Calculated properties

With r²SCAN+D3(BJ), we obtain for a neutral vacant Ga site (11-fold site) in YZnGa₅ intermetallic [P4/mmm, #123] (28-atom simulation cell) a density of states within about 0.4 eV of the Fermi level of 0.328 states/eV per atom.

With DFT (PBEsol), we obtain for the (101) surface of Ir4Al [I4/m] (9.7 Å film) a work function of 5.0 eV.

With HSE06+D3(BJ), we obtain for a Se substitutional (site 2 of 2) in iodine [Cmcm, #63] (substitution level 1/32) a calculated widest gap near the Fermi level of 1.229 eV, a net spin moment of the cell of 1 μB and a largest spin moment on one atom of 0.369 μB. In the lab, undoped I (Cmce) shows a band gap of 1.35 eV (electrical and photoconductivity measurements).

With DFT (PBEsol), we obtain for TiAu3Zn3 [R-3] a net moment of 0.1 μB/atom.

Calculations on the (001) potassium dichloroiodate surface [C2/c, #15] (13.0 Å thick layer) with hybrid DFT (HSE06) yield a surface energy of 0.1 J/m2.

With DFT-LDA, we obtain for ordered In₀.₆Ga₀.₄Te [C2/m, #12] (remark: doubtful: it includes the strain energy of another functional's geometry) an energy of formation of -0.2 eV/atom.

Calculations on substitutional Fe on the Mg site in anti-bixbyite magnesium nitride (substitution level 1/24) with MS-PBEl yield a net spin moment of the cell of 4 μB and a largest spin moment on one atom of 3.316 μB.

With DFT (PBEsol), we obtain for the (0001) scandium(III) telluride surface [R-3c, #167] (13.2 Å thick layer) a surface energy of 0.0 J/m2.

With HSEsol, we obtain for the (100) Zr₃SiN surface [Cmcm, #63] (6.9 Å thick layer) a calculated band gap of 0.0 eV.

Calculations on a (110) surface slab of indium telluride (In₂Te) (thickness: approx. 12 Å) with HISS (remark: doubtful: this k-mesh is coarse for a metal) yield a work function of 4.6 eV.

With DFT-LDA, we obtain for substitutional Ag on the Ti site in zirconium titanium nickel antimonide (Zr₃Ti₃NiSb₂) [P31m, #157] (substitution level 1/9) a density of states within about 0.4 eV of the Fermi level of 0.976 states/eV per atom.

Calculations on substitutional Nb on the Ta site (4-fold site) in Ta₅B₂Ge [Fmmm, #69] (substitution level 1/20) with DFT (r2SCAN) yield a lattice constant a of 8.837 Å, a lattice constant b of 8.840 Å, a lattice constant c of 11.61 Å, a mean distance from the doped site to its 4 nearest neighbours of 2.506 Å and a change in volume per atom of 0.048 %.

With hybrid DFT (HSE06), we obtain for cesium hexafluoroplatinate(IV) [P-3m1, #164] a lattice constant a of 6.288 Å, a lattice constant c of 5.132 Å, a density of 5.433 g/cm³, a mean distance to the nearest neighbour of 2.220 Å and a shortest distance between two atoms of 1.946 Å. Experimentally, it has a = 6.22, c = 5.01 Å (trigonal).

Calculations on substitutional vanadium on the Au site in purple gold (AuAl₂) (substitution level 1/8) with hybrid DFT (HSE06) yield a density of states within about 0.4 eV of the Fermi level of 0.332 states/eV per atom.

Calculations on a neutral vacant Y site in Y₂AgGa₉ intermetallic [P4/mmm, #123] (24-atom cell, chemical potentials of the pure elements) with DFT-LDA (remark: doubtful: it includes the strain energy of another functional's geometry) yield a defect formation energy of 3.2 eV.

With DFT-LDA, we obtain for substitutional Hf on the Bi site in paraguanajuatite (bismuth selenide) (substitution level 1/14) (remark: doubtful: it includes the strain energy of another functional's geometry) a substitution energy of -1.9 eV.